Simulation summary

formula; symmetry; functional; remark; surface energy [J/m^2]
BiKSr2(010) surface; No. 63; r²SCAN+rVV10; -; 0.39
Ac2Ge2O7(010) surface; No. 2; r2SCAN; -; 0.77
ordered Cd0.5Zn0.5Te0.5Se0.5(01-15) surface; No. 160; r²SCAN+rVV10; may be polar; 0.61
B3O12PaTa2(110) surface; No. 2; r2SCAN; -; 0.71
InO3Y(01-12) surface; No. 148; r²SCAN+rVV10; -; 1.39
Pt2S2Si(110) surface; No. 60; r2SCAN; -; 0.66
CoN4Sc6(001) surface; No. 139; r2SCAN; -; 1.27
Cs2HgSiTe6Zn2(001) surface; No. 15; r²SCAN+rVV10; -; 0.23